DFT results

ordered MoS0.5Te0.75Se0.75 (Pm, #6) / rev-vdW-DF2 (remark: doubtful: it includes the strain energy of another functional's geometry) / Mo2STe3–Mo2SSe3 mixing energy (Pmn21 endmembers as reference): 16.17 meV atom⁻¹